First-principles data

Zn3SiSe [P3m1] was studied in DFT (r2SCAN), where its formation energy equals 0.0 eV per atom.
Within DFT (PBE), Ca2Si2Se3Te3 [Cm] (remark: doubtful: it includes the strain energy of another functional's geometry) is found to have a formation energy of -0.6 eV per atom.
Mg2Zn3O5 [R3m] was studied in DFT (PBE), where its formation energy equals -2.0 eV per atom.
Within PBE+U, SrMn2P2O10 [Fddd] is found to have a formation energy of -2.5 eV per atom.
Within DFT (PBEsol), Pb3ZrPtS7 [I4mm] is found to have a formation energy of -0.5 eV per atom.
Within DFT (PBEsol), MnCo2NiAl4 [Cmmm] (Cmmm configuration, 71% heteroatomic pairs) is found to have a formation energy of -0.5 eV per atom.
Within DFT (PBEsol), Ga5P2AsSb2 [Cm] is found to have a formation energy of -0.2 eV per atom.
Within DFT (PBE), CaPbPt6O8 [Pm-3] is found to have a formation energy of -0.8 eV per atom.
TaVO5 [Pm] was studied in DFT (PBE), where its formation energy equals -2.5 eV per atom.
Within PET-MAD-S 1.6+D3(BJ) (machine-learned potential), BiTaF8 [Cmmm] is found to have a formation energy of -3.0 eV per atom.
Si2C3 [R3m] was studied in PET-MAD-S 1.6 (machine-learned potential), where its formation energy equals 0.4 eV per atom.
GdCo2Ge2 [I4/mmm] was studied in PET-OMat-S (machine-learned potential), where its formation energy equals -0.6 eV per atom.